Calculated properties

crystal	space group	case	theory	remark	result
rhombohedral Zr2WRe3	#166	-	r2SCAN	-	density ρ 14.50 g/cm3; energy relative to the most stable decomposition products 16 meV/atom; crystal binding energy relative to isolated atoms 7.33 eV atom⁻¹; Fermi-level density of states 0.84 per eV per atom
tetragonal MgCdS2	#92	-	HSE06	-	net spin moment 0.0 μB per atom
NbPt2	Immm	-	r²SCAN+rVV10	-	G 120 GPa; Young's modulus E 314 GPa
double perovskite calcium orthotellurate	-	-	r2SCAN	-	density ρ 4.40 g/cm3; energy relative to the most stable decomposition products -72 meV/atom; crystal binding energy relative to isolated atoms 5.17 eV atom⁻¹
monoclinic LiAs5O12	#6	-	r²SCAN+rVV10	-	ΔEf -1.4 eV atom⁻¹
monoclinic La5Al3Ti3O18	#12	-	HSE06	-	atomic volume 12 Å^3/atom
monoclinic CoGeTeO6	#8	neutral missing O atom, μ_O at the O-rich limit	r²SCAN+U	-	E_form 1.4 eV
rhombohedral LuAgS2	#166	(01-12) face	r2SCAN	perhaps lowered by a distortion	surface formation energy 0.4 J/m^2